Calculated properties

Crystal	Space group	System	Functional	Maximum p-type power factor at 300 K (τ = 10 fs) [μW/(cm K²)]
zinc-blende HgSe	No. 216	temperature: 300, doping: 20	a relaxation time of 10 fs in r²SCAN with spin-orbit coupling	5.8